Computed values

At the DFT (PBE) level, Cu3Au-type PdAu$_3$ (remark: doubtful) shows a DOS within ~0.4 eV of E$_F$ of 0.377 states/eV per atom.